Calculated properties

Calculations on Ag5FBr4 (#139) (at 1.5 GPa) with DFT-PBEsol yield a relative volume variation of -2.811 %.